Calculated properties

When an ordered monolayer of the thiol C4H10S (R-SH → RS* + H*, R = butyl, H* on a surface anion) on adsorbate-free GaN(10-10) (4.06 molecules per nm², 2 per cell) is calculated with rev-vdW-DF2 (remark: this kind of calculation missed its lab check), the monolayer height, measured from the uncoated surface's highest atom to the molecules' highest atom with H omitted is 5.6 Å.
When a surface Rh atom (bonded to 9 Rh, and to Ti of the adsorbate; level with the adsorbate-free surface's top heavy atom) beside intact adsorbed Ti(OMe)4 on clean Rh(111) surface (coverage 1.01 per nm²) is calculated with r2SCAN on r2SCAN+rVV10 geometries, the net Bader charge of the rhodium atom in the ground state is -0.32 e and the QTAIM charge of Rh in the presence of the core hole, including the hole's charge is -0.39 e.
We ran r2SCAN on HSE06 geometries on Mg on B's site next to a vacancy of N in BN (F-43m) (charge +1, spin 1/2, about C3v symmetry, nucleus: B with 4 N at 1.54 to 1.61 Å, 2.36 Å from the atom with the most spin, mean of 3 alike) (remark: in a test radical the isotropic part was over 25% off the all-electron value) and found that its ¹¹B isotropic HFCC is 3.91 MHz and its A_dip(¹¹B) (A∥ = A_iso + 2A_dip) is 0.88 MHz.
When Si-N cleavage by aqueous HF/H3PO4 in a Si(CH3)(NH2)2-NHSiH3 cluster representing SiCN (3 further explicit waters, etchant at 1 mol/L, its parts already together, an alternative to the lowest path found, associative path) is calculated with LC-ωPBE-D3(BJ)/SMD//B3LYP-D4 (remark: this method missed its lab check; ωB97M-V's Si-N barriers are far below those from measured etch rates), the Gibbs free energy barrier at 25 °C (largest rise from the reactants or any preceding minimum) is 48.1 kJ mol⁻¹.
When the reaction Pt(Cp)* → Pt* + (Cp)* on Pt(111) is calculated with harmonic transition-state theory on optB88-vdW//rev-vdW-DF2 (remark: the same calculation in rev-vdW-DF2 missed its lab check on barriers), the 200 °C forward rate constant, log10(k/s⁻¹) is 5.3, the 300 °C forward rate constant, log10(k/s⁻¹) is 6.3, the 400 °C forward rate constant, log10(k/s⁻¹) is 7.0 and the log₁₀(k_−1/s⁻¹), reverse step, per site with θ = 1 for each reacting adsorbate, T = 300 °C is 8.9.
We ran RPBE on r2SCAN geometries on solute V atoms in tetragonal MoSi2 (I4/mmm, #139) (rich limits set by the pure elements or spontaneous vacancies, ignoring other compounds) (remark: not checked against measurements; may not be converged with the cell's size; this route is in doubt) and found that its equilibrium activation energy for diffusion by the interstitial mechanism, relative to its most stable site (Mo-rich limit) is 6.25 eV and its equilibrium activation energy for diffusion by the interstitial mechanism, relative to its most stable site (Si-rich limit) is 7.63 eV.
When solid Fe(C10H12O)(CO)3 (C10H12O has SMILES CC(=O)C=CC1=CCCC=C1) (molecular crystal, space group P21/c, 4 formula units per primitive cell) is calculated with r2SCAN+rVV10//rev-vdW-DF2 (remark: the same calculation in rev-vdW-DF2 missed its lab check on differences between like compounds; melting and decomposition are ignored), the log10 of the 25 °C saturation vapor pressure in Pa is -4.0, the log10 of the 75 °C saturation vapor pressure in Pa is -1.0, the log10 of the 125 °C saturation vapor pressure in Pa is 1.3, the log10 of the 175 °C saturation vapor pressure in Pa is 3.0 and the sublimation temperature T_sub at a vapour pressure of 1 mmHg is 421 K.
When aqueous-phase rupture of the Si–O linkage by the HF2⁻ ion in aluminum silicate modeled as the cluster SiF3-OAl(OH)2(H2O) (3 further explicit waters, etchant at 1 mol/L, associative path) is calculated with PBE0-D3(BJ)/SMD//B3LYP-D4 (remark: this method missed its lab check; includes the metal's uptake of water; the metal may hold too few waters; forms with a further bridge, which can be much lower, were left out), the Gibbs free energy of the reactant complex relative to the separated reactants at 25 °C is -20.9 kJ mol⁻¹, the Gibbs free energy of the first transition state (Si-F bond formation) relative to the separated reactants at 25 °C is 1.6 kJ mol⁻¹, the ΔG for forming the first intermediate, an adduct, from the separate reactants at 25 °C is -31.6 kJ mol⁻¹, the ΔG(separated reactants → adduct Int2) at 25 °C is -24.2 kJ mol⁻¹, the G(TS3) − G(separated reactants) at 25 °C for forming the Si–F bond with 2 H transfers is 1.4 kJ mol⁻¹ and the Gibbs energy ΔG at 25 °C of the third intermediate (an adduct) referenced to infinitely separated reactants is -45.6 kJ mol⁻¹.
We ran hybrid DFT (HSE06) on Ta at the Ga position in GaP (net spin 1 μB at charge +1 and 2 μB at charge 0) (remark: from an extrapolated curve; such barriers missed their lab check, and real ones can be far lower) and found that its E_b,p (classical, CC diagram, q = 0 before capture) is 1.23 eV.
We ran LC-ωPBE-D3(BJ)/SMD//B3LYP-D4 on aqueous HO2⁻ oxidizing the Si-Si bond of the SiGe model cluster Si(OH)3-Si(SiH3)2GeH3 (3 further explicit waters, etchant at 1 mol/L, multistep oxidation) (remark: this method missed its lab check; the change with temperature is unreliable) and found that its log10 of the pseudo-first-order Eyring rate constant per bond in s⁻¹ at 80 °C and 1 mol/L etchant is 2.7.
When an O atom (bonded to 1 In and 2 Ga; 3.57 Å from the defect) at interstitial H (charge -1; as H on metal; nearest metals Ga at 1.7 Å, In at 1.9 Å, Ga at 3.0 Å, Ga at 3.3 Å and In at 3.3 Å) in amorphous In-Ga oxide (In:Ga = 1:2) is calculated with HSE06 on r2SCAN geometries (remark: such values missed their lab check; a learned potential made the glass; usually not the lowest form at this charge), the C_Q(¹⁷O) is 5.22 MHz.
We ran r2SCAN+rVV10 on the etch step (*O)Si(OH)3 + H2O(g) → *OH + Si(OH)4(g) (H2O breaking the last Si-O back bond; once the site has reacted with 2 H2O) on amorphous SiO2 surface bearing 1.4 free OH groups per square nanometer (at the Si that starts bonded to O at 1.62, O at 1.63, O at 1.63 and O at 1.64 Å, whose 1.64 Å bond breaks, 1.45 nm² cell) (remark: one patch of a glass that a learned potential made; one site of one small amorphous model; the surface is metastable, as it has a lower form) and found that its Si-O distance at the transition state (a bond that the reaction forms) is 1.74 Å, its O-H distance at the transition state (a bond that the reaction forms) is 1.53 Å, its scissile O–H bond length in the transition structure is 1.02 Å, its scissile Si–O bond length in the transition structure is 2.27 Å and its lower bound on the magnitude of the TS imaginary frequency is 224 cm⁻¹.